Crystal, Symmetry, Case, Functional, Remark, Result
CaS2O7, P-1, holes, r2SCAN with spin–orbit coupling, "The holes are so heavy that they may hop rather than move in bands, which the calculation assumes", absolute Seebeck coefficient S(T = 300 K) at doping level N = 1e+18 cm⁻³ 750 μV/K; absolute Seebeck coefficient S(T = 300 K) at doping level N = 1e+19 cm⁻³ 551 μV/K; absolute Seebeck coefficient S(T = 300 K) at doping level N = 1e+20 cm⁻³ 353 μV/K; absolute Seebeck coefficient S(T = 300 K) at doping level N = 1e+21 cm⁻³ 151 μV/K
GaTaO4, "C2/m, #12", holes, HSE06 with spin–orbit coupling, "The holes are so heavy that they may hop rather than move in bands, which the calculation assumes", absolute Seebeck coefficient S(T = 300 K) at doping level N = 1e+18 cm⁻³ 805 μV/K; absolute Seebeck coefficient S(T = 300 K) at doping level N = 1e+19 cm⁻³ 606 μV/K; absolute Seebeck coefficient S(T = 300 K) at doping level N = 1e+20 cm⁻³ 408 μV/K; absolute Seebeck coefficient S(T = 300 K) at doping level N = 1e+21 cm⁻³ 212 μV/K
ZnSnTeO6, "P321, #150", holes, r2SCAN with spin–orbit coupling, "The holes are so heavy that they may hop rather than move in bands, which the calculation assumes", absolute Seebeck coefficient S(T = 300 K) at doping level N = 1e+18 cm⁻³ 757 μV/K; absolute Seebeck coefficient S(T = 300 K) at doping level N = 1e+19 cm⁻³ 559 μV/K; absolute Seebeck coefficient S(T = 300 K) at doping level N = 1e+20 cm⁻³ 363 μV/K; absolute Seebeck coefficient S(T = 300 K) at doping level N = 1e+21 cm⁻³ 180 μV/K
Cd2TeSe, "P3m1, #156", electrons, r2SCAN with spin–orbit coupling, "The undoped crystal's own electrons and holes change the coefficient by 10 μV/K or more up to 10¹⁸ per cm³ at 900 K, and the second set's often at heavier doping and lower temperature too. Those values hang on the gap, and on giving electrons and holes the same relaxation time. r2SCAN usually makes a gap too narrow. HSE06 gives these bands a gap of 0.78 eV", absolute Seebeck coefficient S(T = 300 K) at doping level N = 1e+18 cm⁻³ -200 μV/K; absolute Seebeck coefficient S(T = 300 K) at doping level N = 1e+19 cm⁻³ -68 μV/K
SrAlSi5O2N7, "P1, #1", holes, HSE06 with spin–orbit coupling, -, absolute Seebeck coefficient S(T = 300 K) at doping level N = 1e+18 cm⁻³ 598 μV/K; absolute Seebeck coefficient S(T = 300 K) at doping level N = 1e+19 cm⁻³ 401 μV/K; absolute Seebeck coefficient S(T = 300 K) at doping level N = 1e+20 cm⁻³ 211 μV/K; absolute Seebeck coefficient S(T = 300 K) at doping level N = 1e+21 cm⁻³ 69 μV/K
Li2MoO4, "R-3, #148", holes, HSE06 with spin–orbit coupling, "The holes are so heavy that they may hop rather than move in bands, which the calculation assumes", absolute Seebeck coefficient S(T = 300 K) at doping level N = 1e+18 cm⁻³ 753 μV/K; absolute Seebeck coefficient S(T = 300 K) at doping level N = 1e+19 cm⁻³ 555 μV/K; absolute Seebeck coefficient S(T = 300 K) at doping level N = 1e+20 cm⁻³ 356 μV/K; absolute Seebeck coefficient S(T = 300 K) at doping level N = 1e+21 cm⁻³ 155 μV/K
Mg6PdO8, Fm-3m, electrons, HSE06 with spin–orbit coupling, -, absolute Seebeck coefficient S(T = 300 K) at doping level N = 1e+18 cm⁻³ -561 μV/K; absolute Seebeck coefficient S(T = 300 K) at doping level N = 1e+19 cm⁻³ -364 μV/K; absolute Seebeck coefficient S(T = 300 K) at doping level N = 1e+20 cm⁻³ -178 μV/K; absolute Seebeck coefficient S(T = 300 K) at doping level N = 1e+21 cm⁻³ -52 μV/K
IrGa2, "Cmcm, #63", electrons, r2SCAN with spin–orbit coupling, "The undoped crystal's own electrons and holes change the coefficient by 10 μV/K or more up to 10²¹ per cm³ at 300 K, up to 10²¹ at 600 K and up to 10²¹ at 900 K, and the second set's often at heavier doping and lower temperature too. Those values, of which some even have their sign reversed, hang on the overlap, and on giving electrons and holes the same relaxation time. HSE06 gives these bands no gap", absolute Seebeck coefficient S(T = 300 K) at doping level N = 1e+18 cm⁻³ 1 μV/K; absolute Seebeck coefficient S(T = 300 K) at doping level N = 1e+19 cm⁻³ 1 μV/K; absolute Seebeck coefficient S(T = 300 K) at doping level N = 1e+20 cm⁻³ 1 μV/K; absolute Seebeck coefficient S(T = 300 K) at doping level N = 1e+21 cm⁻³ 3 μV/K
BiGaS3, "Ama2, #40", electrons, r2SCAN with spin–orbit coupling, -, absolute Seebeck coefficient S(T = 300 K) at doping level N = 1e+18 cm⁻³ -408 μV/K; absolute Seebeck coefficient S(T = 300 K) at doping level N = 1e+19 cm⁻³ -217 μV/K; absolute Seebeck coefficient S(T = 300 K) at doping level N = 1e+20 cm⁻³ -83 μV/K; absolute Seebeck coefficient S(T = 300 K) at doping level N = 1e+21 cm⁻³ -43 μV/K
C10H18O4Pb, P-1, electrons, HSE06 with spin–orbit coupling, "The electrons are so heavy that they may hop rather than move in bands, which the calculation assumes", absolute Seebeck coefficient S(T = 300 K) at doping level N = 1e+18 cm⁻³ -660 μV/K; absolute Seebeck coefficient S(T = 300 K) at doping level N = 1e+19 cm⁻³ -461 μV/K; absolute Seebeck coefficient S(T = 300 K) at doping level N = 1e+20 cm⁻³ -260 μV/K; absolute Seebeck coefficient S(T = 300 K) at doping level N = 1e+21 cm⁻³ -48 μV/K
brownmillerite Ba2In2O5, -, electrons, r2SCAN with spin–orbit coupling, -, absolute Seebeck coefficient S(T = 300 K) at doping level N = 1e+18 cm⁻³ -331 μV/K; absolute Seebeck coefficient S(T = 300 K) at doping level N = 1e+19 cm⁻³ -150 μV/K; absolute Seebeck coefficient S(T = 300 K) at doping level N = 1e+20 cm⁻³ -41 μV/K
TaNb3V4O20, "Pm, #6", holes, r2SCAN with spin–orbit coupling, -, absolute Seebeck coefficient S(T = 300 K) at doping level N = 1e+18 cm⁻³ 683 μV/K; absolute Seebeck coefficient S(T = 300 K) at doping level N = 1e+19 cm⁻³ 484 μV/K; absolute Seebeck coefficient S(T = 300 K) at doping level N = 1e+20 cm⁻³ 288 μV/K; absolute Seebeck coefficient S(T = 300 K) at doping level N = 1e+21 cm⁻³ 106 μV/K
BaBiO(BO3), "Pnma, #62", electrons, HSE06 with spin–orbit coupling, -, absolute Seebeck coefficient S(T = 300 K) at doping level N = 1e+18 cm⁻³ -598 μV/K; absolute Seebeck coefficient S(T = 300 K) at doping level N = 1e+19 cm⁻³ -402 μV/K; absolute Seebeck coefficient S(T = 300 K) at doping level N = 1e+20 cm⁻³ -225 μV/K; absolute Seebeck coefficient S(T = 300 K) at doping level N = 1e+21 cm⁻³ -105 μV/K
KLaSi(CN2)4, "P2_12_12, #18", holes, HSE06 with spin–orbit coupling, -, absolute Seebeck coefficient S(T = 300 K) at doping level N = 1e+18 cm⁻³ 675 μV/K; absolute Seebeck coefficient S(T = 300 K) at doping level N = 1e+19 cm⁻³ 477 μV/K; absolute Seebeck coefficient S(T = 300 K) at doping level N = 1e+20 cm⁻³ 282 μV/K; absolute Seebeck coefficient S(T = 300 K) at doping level N = 1e+21 cm⁻³ 107 μV/K
orthorhombic Ba2SiO4, -, holes, r2SCAN with spin–orbit coupling, -, absolute Seebeck coefficient S(T = 300 K) at doping level N = 1e+18 cm⁻³ 760 μV/K; absolute Seebeck coefficient S(T = 300 K) at doping level N = 1e+19 cm⁻³ 562 μV/K; absolute Seebeck coefficient S(T = 300 K) at doping level N = 1e+20 cm⁻³ 363 μV/K; absolute Seebeck coefficient S(T = 300 K) at doping level N = 1e+21 cm⁻³ 165 μV/K
LiSmCu2P2, "P-3m1, #164", electrons, HSE, -, absolute Seebeck coefficient S(T = 300 K) at doping level N = 1e+18 cm⁻³ -9 μV/K; absolute Seebeck coefficient S(T = 300 K) at doping level N = 1e+19 cm⁻³ -9 μV/K; absolute Seebeck coefficient S(T = 300 K) at doping level N = 1e+20 cm⁻³ -10 μV/K; absolute Seebeck coefficient S(T = 300 K) at doping level N = 1e+21 cm⁻³ -15 μV/K
Ba2Zn2P2O, C2/m, electrons, HSE06 with spin–orbit coupling, -, absolute Seebeck coefficient S(T = 300 K) at doping level N = 1e+18 cm⁻³ -378 μV/K; absolute Seebeck coefficient S(T = 300 K) at doping level N = 1e+19 cm⁻³ -189 μV/K; absolute Seebeck coefficient S(T = 300 K) at doping level N = 1e+20 cm⁻³ -57 μV/K
PNF2, "Cmc2_1, #36", electrons, HSE06 with spin–orbit coupling, -, absolute Seebeck coefficient S(T = 300 K) at doping level N = 1e+18 cm⁻³ -421 μV/K; absolute Seebeck coefficient S(T = 300 K) at doping level N = 1e+19 cm⁻³ -230 μV/K; absolute Seebeck coefficient S(T = 300 K) at doping level N = 1e+20 cm⁻³ -87 μV/K; absolute Seebeck coefficient S(T = 300 K) at doping level N = 1e+21 cm⁻³ -85 μV/K
AgAlSe2, "P-4m2, #115", holes, r2SCAN with spin–orbit coupling, -, absolute Seebeck coefficient S(T = 300 K) at doping level N = 1e+18 cm⁻³ 567 μV/K; absolute Seebeck coefficient S(T = 300 K) at doping level N = 1e+19 cm⁻³ 377 μV/K; absolute Seebeck coefficient S(T = 300 K) at doping level N = 1e+20 cm⁻³ 221 μV/K; absolute Seebeck coefficient S(T = 300 K) at doping level N = 1e+21 cm⁻³ 109 μV/K
CaGaSn, P63/mmc, electrons, HSE06 with spin–orbit coupling, -, absolute Seebeck coefficient S(T = 300 K) at doping level N = 1e+18 cm⁻³ -12 μV/K; absolute Seebeck coefficient S(T = 300 K) at doping level N = 1e+19 cm⁻³ -13 μV/K; absolute Seebeck coefficient S(T = 300 K) at doping level N = 1e+20 cm⁻³ -16 μV/K; absolute Seebeck coefficient S(T = 300 K) at doping level N = 1e+21 cm⁻³ -18 μV/K
CsNa2Be6(BO3)5, "C2, #5", holes, HSE06 with spin–orbit coupling, "The holes are so heavy that they may hop rather than move in bands, which the calculation assumes", absolute Seebeck coefficient S(T = 300 K) at doping level N = 1e+18 cm⁻³ 730 μV/K; absolute Seebeck coefficient S(T = 300 K) at doping level N = 1e+19 cm⁻³ 532 μV/K; absolute Seebeck coefficient S(T = 300 K) at doping level N = 1e+20 cm⁻³ 335 μV/K; absolute Seebeck coefficient S(T = 300 K) at doping level N = 1e+21 cm⁻³ 150 μV/K
CaMgO2, "Pnma, #62", electrons, HSE06 with spin–orbit coupling, -, absolute Seebeck coefficient S(T = 300 K) at doping level N = 1e+18 cm⁻³ -381 μV/K; absolute Seebeck coefficient S(T = 300 K) at doping level N = 1e+19 cm⁻³ -193 μV/K; absolute Seebeck coefficient S(T = 300 K) at doping level N = 1e+20 cm⁻³ -60 μV/K
Cu2InAlTe4, "I-42m, #121", holes, HSE06 with spin–orbit coupling, -, absolute Seebeck coefficient S(T = 300 K) at doping level N = 1e+18 cm⁻³ 445 μV/K; absolute Seebeck coefficient S(T = 300 K) at doping level N = 1e+19 cm⁻³ 252 μV/K; absolute Seebeck coefficient S(T = 300 K) at doping level N = 1e+20 cm⁻³ 95 μV/K; absolute Seebeck coefficient S(T = 300 K) at doping level N = 1e+21 cm⁻³ 29 μV/K
β-BiF3, -, electrons, HSE06 with spin–orbit coupling, -, absolute Seebeck coefficient S(T = 300 K) at doping level N = 1e+18 cm⁻³ -689 μV/K; absolute Seebeck coefficient S(T = 300 K) at doping level N = 1e+19 cm⁻³ -491 μV/K; absolute Seebeck coefficient S(T = 300 K) at doping level N = 1e+20 cm⁻³ -295 μV/K; absolute Seebeck coefficient S(T = 300 K) at doping level N = 1e+21 cm⁻³ -118 μV/K
WMo3S8, "P-6m2, #187", electrons, r2SCAN with spin–orbit coupling, "The undoped crystal's own electrons and holes change the coefficient by 10 μV/K or more up to 10¹⁸ per cm³ at 900 K, and the second set's often at heavier doping and lower temperature too. Those values hang on the gap, and on giving electrons and holes the same relaxation time. r2SCAN usually makes a gap too narrow", absolute Seebeck coefficient S(T = 300 K) at doping level N = 1e+18 cm⁻³ -642 μV/K; absolute Seebeck coefficient S(T = 300 K) at doping level N = 1e+19 cm⁻³ -444 μV/K; absolute Seebeck coefficient S(T = 300 K) at doping level N = 1e+20 cm⁻³ -248 μV/K; absolute Seebeck coefficient S(T = 300 K) at doping level N = 1e+21 cm⁻³ -78 μV/K
Al2SbP, "I-42d, #122", electrons, r2SCAN with spin–orbit coupling, -, absolute Seebeck coefficient S(T = 300 K) at doping level N = 1e+18 cm⁻³ -458 μV/K; absolute Seebeck coefficient S(T = 300 K) at doping level N = 1e+19 cm⁻³ -267 μV/K; absolute Seebeck coefficient S(T = 300 K) at doping level N = 1e+20 cm⁻³ -108 μV/K; absolute Seebeck coefficient S(T = 300 K) at doping level N = 1e+21 cm⁻³ -30 μV/K
Ag2ZnScF7, "Imm2, #44", electrons, r2SCAN with spin–orbit coupling, -, absolute Seebeck coefficient S(T = 300 K) at doping level N = 1e+18 cm⁻³ -424 μV/K; absolute Seebeck coefficient S(T = 300 K) at doping level N = 1e+19 cm⁻³ -232 μV/K; absolute Seebeck coefficient S(T = 300 K) at doping level N = 1e+20 cm⁻³ -79 μV/K
Sc2P3N7, P-421m, electrons, HSE06 with spin–orbit coupling, -, absolute Seebeck coefficient S(T = 300 K) at doping level N = 1e+18 cm⁻³ -492 μV/K; absolute Seebeck coefficient S(T = 300 K) at doping level N = 1e+19 cm⁻³ -296 μV/K; absolute Seebeck coefficient S(T = 300 K) at doping level N = 1e+20 cm⁻³ -123 μV/K; absolute Seebeck coefficient S(T = 300 K) at doping level N = 1e+21 cm⁻³ -29 μV/K
KCuZrS3, "Cmcm, #63", electrons, r2SCAN with spin–orbit coupling, "The undoped crystal's own electrons and holes change the coefficient by 10 μV/K or more up to 10¹⁹ per cm³ at 900 K, and the second set's often at heavier doping and lower temperature too. Those values hang on the gap, and on giving electrons and holes the same relaxation time. r2SCAN usually makes a gap too narrow. HSE06 gives these bands a gap of 1.49 eV", absolute Seebeck coefficient S(T = 300 K) at doping level N = 1e+18 cm⁻³ -635 μV/K; absolute Seebeck coefficient S(T = 300 K) at doping level N = 1e+19 cm⁻³ -437 μV/K; absolute Seebeck coefficient S(T = 300 K) at doping level N = 1e+20 cm⁻³ -243 μV/K; absolute Seebeck coefficient S(T = 300 K) at doping level N = 1e+21 cm⁻³ -72 μV/K
Na2CaP2O7, "P-1, #2", electrons, HSE06 with spin–orbit coupling, -, absolute Seebeck coefficient S(T = 300 K) at doping level N = 1e+18 cm⁻³ -412 μV/K; absolute Seebeck coefficient S(T = 300 K) at doping level N = 1e+19 cm⁻³ -220 μV/K; absolute Seebeck coefficient S(T = 300 K) at doping level N = 1e+20 cm⁻³ -72 μV/K
LaInF6, "Fm-3m, #225", holes, r2SCAN with spin–orbit coupling, -, absolute Seebeck coefficient S(T = 300 K) at doping level N = 1e+18 cm⁻³ 713 μV/K; absolute Seebeck coefficient S(T = 300 K) at doping level N = 1e+19 cm⁻³ 515 μV/K; absolute Seebeck coefficient S(T = 300 K) at doping level N = 1e+20 cm⁻³ 320 μV/K; absolute Seebeck coefficient S(T = 300 K) at doping level N = 1e+21 cm⁻³ 141 μV/K
BaAl(BO3)F2, "P6_3/m, #176", electrons, r2SCAN with spin–orbit coupling, -, absolute Seebeck coefficient S(T = 300 K) at doping level N = 1e+18 cm⁻³ -394 μV/K; absolute Seebeck coefficient S(T = 300 K) at doping level N = 1e+19 cm⁻³ -203 μV/K; absolute Seebeck coefficient S(T = 300 K) at doping level N = 1e+20 cm⁻³ -61 μV/K; absolute Seebeck coefficient S(T = 300 K) at doping level N = 1e+21 cm⁻³ -50 μV/K